| formula | system | theory | remark | Ru 3d5/2 chemical shift referenced to the substrate's own Ru 3d5/2 line [eV] |
|---|---|---|---|---|
| bare RuAl(110) | surface Ru atom (bonded to 6 Al and 4 Ru, and to Cl of the adsorbate; level with the adsorbate-free surface's top heavy atom; one of 4 alike) beside intact adsorbed TiCl4, coverage 1.00 per nm² | RPBE ΔSCF on r2SCAN+rVV10 geometries | its lab check passed, but had no case like this; partly dissociated, with a bond stretched by over 18%; at best metastable, as a reacted form is lower | -0.07 |